DFT results

LDA on r2SCAN+rVV10 geometries predicts that a free-standing (001) slab of tetragonal (P42/nmc) HfO2 with 7 cation layers (indexed on a 3.6 × 3.6 × 5.2 Å cell, bare) (remark: not checked against measurements) has a surface energy per unit area (mean of both faces) of 1.75 J/m2, an energy measured from that of the bulk P21/c monoclinic structure of 510.8 meV per cation, a ΔE_bulk of the parent phase relative to the m-phase (P21/c) of 114.6 meV per cation and a magnitude of the vacuum potential step across the slab of 0.01 eV.
LDA on r2SCAN+rVV10 geometries predicts that a free-standing (111) film of 2 cation layers cut from polar orthorhombic (Pca21) ZrO2 (polar axis c, with 1 × (F⁻ added on the positive face and O replaced by F on the negative face) per 46 Å² cell) (remark: not checked against measurements) has a surface energy per unit area (mean of both faces, relative to the crystal and free HF and H2O at 0 K) of 0.93 J/m2, an energy with respect to the bulk monoclinic (P21/c) phase and isolated HF and H2O molecules at 0 K of 706.2 meV per cation, a ΔE_bulk of the parent phase relative to the m-phase (P21/c) of 40.1 meV per cation, a reaction energy ΔEr of the bare film with HF, releasing H2O, per pair of charges placed on the faces (negative if exothermic) of -2.717 eV and a vacuum level difference between the polar faces (positive minus negative) of 0.51 eV.
one-shot HSE06 on r2SCAN+rVV10 orbitals and geometries gives a substrate-free Hf0.5Zr0.5O2 film 5 cation layers thick, cut parallel to the (111) plane of the monoclinic P21/c crystal (Hf and Zr in alternate planes, with 6 H2O taken up on each face per 49 Å² cell) (remark: the same calculation in r2SCAN+rVV10 missed its lab check) a surface energy per unit area (mean of both faces, relative to the crystal and free H2O at 0 K) of -0.44 J/m2 and an adsorption energy per H2O relative to the bare film (negative if favorable) of -0.882 eV.